Within ωB97M-V//r2SCAN+rVV10 with a CCSD(T) cluster correction, the reaction PH3(g) + Cl* → PH2* + HCl(g) (exchange with a surface group; the two bonds swap partners) at a surface Si atom on Cl-covered Si(001)-2×1 (2.36 nm² cell) (remark: not checked against measurements) is found to have an adsorption energy of the reactant before it reacts (negative values mean binding) of -0.15 eV, an energy of the separated products relative to the separated reactants of 0.40 eV and a reaction energy ΔE, separated reactants → adsorbed products (before desorption) of 0.69 eV. Within ωB97M-V//r2SCAN+rVV10, the etch step *HfCl + HCl(g) → *HfCl-Cl + H (on 1 O) (HCl splitting its H-Cl bond; once the site has reacted with 1 HCl) on clean monoclinic HfO2(001) surface (1.06 nm² cell) (remark: not checked against measurements; the surface is metastable, as it has a lower form) is found to have a ΔE_ads before reaction (negative if bound) of -0.30 eV and an energy of the product relative to the separated reactants of -1.16 eV. The reaction N-H* + SiMe3(NMe2) → N-SiMe3* + HNMe2 (first ligand exchange) on α-cristobalite SiO2(101) with 4.9 NH2 per nm² (1.63 nm² cell) was studied in ωB97M-V//r2SCAN+rVV10 (remark: not checked against measurements; the surface is metastable, as it has a lower form), where its adsorption energy of the reactant before it reacts (negative values mean binding) equals -0.66 eV, its energy of the separated products relative to the separated reactants equals -0.45 eV, its reaction energy ΔE, separated reactants → adsorbed products (before desorption) equals -0.88 eV and its product desorption energy equals 0.43 eV. The etch step F2(g) → F (on a further Si) + F (on the site's own Si and its neighbour Ge), with the surface's Si-Ge parted (the first reaction of F2 near the Si-Si back bond of (*Ge)(*GeF)(*Si)SiF) on fluorine-passivated Si0.5Ge0.5(100)-2×1 surface with a single F bonded to every dimer atom (at a site with one Si that starts bonded to F at 1.59, Si at 2.35, Ge at 2.39 and Ge at 2.47 Å, 1.22 nm² cell) was studied in HSE06-D3(BJ)//r2SCAN+rVV10 (remark: not checked against measurements; one random arrangement of the alloy), where its ΔE_ads prior to reaction (< 0 when bound) equals 0.02 eV and its energy change on forming the product from the separated reactants equals -6.47 eV. Within r2SCAN+rVV10, the reaction BH3(g) → BH2* + H* (dissociative adsorption) at the two atoms of one dimer (bare Ge and bare Ge) on clean Ge(001)-2x1 with its in-plane lattice constant changed by −3.0% (2.41 nm² cell) (remark: not checked against measurements) is found to have an adsorption energy of the reactant before it reacts (negative values mean binding) of -1.44 eV.